Calculations on Nb replacing Hf near the interface of an amorphous HfO$_{2}$ layer on amorphous SiO$_{2}$ (7-coordinated site (all O) in amorphous HfO$_{2}$, 0.2 Å away from interface 2) with TASK (remark: one site in one model; a metastable level in HSE06; not converged with the cell's size; the same calculation in HSE06 missed its lab check) yield a (-1/-2) charge transition level above the VBM of amorphous HfO$_{2}$ of 4.26 eV.